{"formula": "CoSn4(0 0 1)", "sg": "I41/acd, No. 142", "case": "11.5 Å slab", "xc": "DFT (LDA)", "work function Φ [eV]": 4.69}
{"formula": "Nb2IrAl3", "sg": "P63/mmc, No. 194", "xc": "DFT (LDA)", "mean density of states in a window of roughly ±0.4 eV centred on EF [states/eV per atom]": 0.542}
{"formula": "Ba2LaPd4Sn3", "sg": "P-4m2", "xc": "r2SCAN+SOC", "mean density of states in a window of roughly ±0.4 eV centred on EF [states/eV per atom]": 0.586}
{"formula": "Zr2TaNbGe2", "sg": "Immm, No. 71", "xc": "DFT-r2SCAN", "mean atomic volume [Å³ per atom]": 18.6}
{"formula": "Al4Zr2C5", "sg": "R-3m, No. 166", "case": "bismuth at the zirconium position (BiZr), 1 in every 6 substituted", "xc": "MS-PBEl", "mean density of states in a window of roughly ±0.4 eV centred on EF [states/eV per atom]": 0.206}
{"formula": "CrIrGa2", "sg": "Fm-3m, No. 225", "case": "germanium at the gallium position (GeGa), 1 in every 16 substituted", "xc": "r2SCAN+rVV10", "mean density of states in a window of roughly ±0.4 eV centred on EF [states/eV per atom]": 0.397, "spin polarization near the Fermi level [%]": 55.50, "total magnetization of the cell [μB]": 27.16, "maximum local spin moment [μB]": 3.420}
{"formula": "Ta4Nb4Pb", "sg": "Imm2", "xc": "DFT-r2SCAN", "remark": "doubtful: the cells may differ in a second way, such as a distortion that only some of them made, so their differences needn't come from the stated change", "mean density of states in a window of roughly ±0.4 eV centred on EF [states/eV per atom]": 0.865, "ΔH_mix relative to Nb8Pb (I4/mmm) and Ta8Pb (I4/mmm) [meV atom⁻¹]": -6.717}
{"formula": "CuC3NH4I", "sg": "P-1", "case": "sheet, 2 layers", "xc": "r2SCAN+D4+SOC", "ionisation energy [eV]": 4.40}
{"formula": "Zr2Co2Au(1 0 0)", "sg": "P4/mbm, No. 127", "case": "6.9 Å slab", "xc": "EAM (force field)", "surface energy [J m⁻²]": 1.71}
{"formula": "KNaTa2O6", "sg": "Fm-3m, No. 225", "case": "calcium at the sodium position (CaNa), 1 in every 4 substituted", "xc": "MACE-MPA-0+D3(BJ) (machine-learned potential)", "ΔE_sub [eV]": -2.34}
{"formula": "ZrTiS4", "sg": "C2/m, No. 12", "case": "bromine at the sulfur position (BrS) (next to 2 Ti and 1 Zr), 1 in every 24 substituted", "xc": "rVV10", "remark": "doubtful", "total magnetization of the cell [μB]": 0.416, "maximum local spin moment [μB]": 0.107}
{"formula": "PdSnSe3", "sg": "C2/m", "case": "Al substituting for Pd, 1 in 6", "xc": "rVV10", "remark": "doubtful", "ΔE_sub [eV]": -0.28}